gas-phase reaction Hf(CH3O)(MeCp)2(CH3) + cyclo[OSiH2OSiH2OSiH2] → Hf(OSiH2OSiH2OSiH2(cyclo[C(CH3)CHCHCHCH]))(CH3O)(MeCp)(CH3), second reactant: a molecular model of a siloxane ring of three Si; surface modeled: silica by ωB97X-D3(BJ) -> Hf–C distance in the product (broken bond) 3.78 Å, BO_Mayer(Hf–C) of the broken bond in the product 0.05, newly formed Hf–O bond distance in the product 1.98 Å, BO_Mayer(Hf–O) of the new bond in the product 0.88, newly formed Si–C bond distance in the product 1.91 Å, BO_Mayer(Si–C) of the new bond in the product 0.85
gaseous Hf(vinyl)(NMe2)3, name: tris(dimethylamido)(vinyl)hafnium by ωB97X-D3(BJ) -> Hf–C distance (center to ligand) 2.253 Å, Hf–N distance (center to ligand) 2.030 Å, smallest C–Hf–N bond angle 107 degrees, largest carbon–hafnium–nitrogen bond angle 108 degrees, narrowest N–Hf–N angle 111 degrees, widest N–Hf–N angle 112 degrees
transition state of the gas-phase reaction HfCp2Cl2 + Si(NH2)4 → Hf(NH2)CpCl2 + Si(NH2)3(cyclo[CHCHCHCHCH]), singlet path; second reactant: a molecular model of an amino group; surface modeled: silicon nitride by ωB97X-D3(BJ) (remark: another of the model's groups binds in the highest saddle, which may lie too low) -> length of the Hf-C bond being cleaved 2.69 Å, bond order (Mayer) of the Hf–C bond undergoing cleavage 0.34, length of the Si-N bond being cleaved 1.79 Å, bond order (Mayer) of the Si–N bond undergoing cleavage 0.96, r_Hf–N (forming bond) 2.32 Å, MBO of the forming Hf–N bond 0.56